[GGA-PBEsol] tetragonal ordered W0.75Mo0.25O3 (space group P4), vanadium-on-W substitution (site 1 of 3), 1 out of 6 (remark: doubtful: the moment doesn't fit the electron count, so bands are partly filled on this k-mesh): total spin moment per cell = 0.567 Bohr magnetons, largest single-site spin moment (m_max) = 0.084 Bohr magnetons
[GGA-PBEsol] rock-salt strontium monosulfide (space group Fm-3m), P-on-S substitution (PS), 1 out of 27: total spin moment per cell = 1 Bohr magnetons, largest single-site spin moment (m_max) = 0.489 Bohr magnetons
[GGA-PBE] P2-sodium cobalt oxide (space group P63/mmc), Zn-on-Co substitution (ZnCo), 1 out of 8 (remark: doubtful): total spin moment per cell = 0.958 Bohr magnetons
[PBE0] monoclinic Mg5ZnO6 (space group C2/m), F-on-O substitution (FO) (next to 4 Mg and 2 Zn), 1 out of 12 (remark: doubtful): total spin moment per cell = 0.000 Bohr magnetons, largest single-site spin moment (m_max) = 0.000 Bohr magnetons
[revPBE] monoclinic Li6F5Cl (space group P2/m), O-on-F substitution (OF) (site 2 of 3), 1 out of 10 (remark: doubtful): total spin moment per cell = 1 Bohr magnetons
[DFT-LDA] tetragonal ordered Hf0.5Zr0.5SiO4 (space group I-4m2), neutral vacant Si site (VSi) (site 1 of 2), 36-atom supercell: total spin moment per cell = 4 Bohr magnetons, largest single-site spin moment (m_max) = 0.802 Bohr magnetons
[DFT-LDA] BiF5 (space group I4/m), neutral F vacancy (1-fold site), 24-atom cell: total spin moment per cell = 1 Bohr magnetons, largest single-site spin moment (m_max) = 0.266 Bohr magnetons
[DFT-LDA] monoclinic ordered MoS1.5Se0.25Te0.25 (space group Pm), Bi-on-S substitution (BiS) (site 5 of 6), 1 out of 12 (remark: doubtful): total spin moment per cell = 0.000 Bohr magnetons, largest single-site spin moment (m_max) = 0.000 Bohr magnetons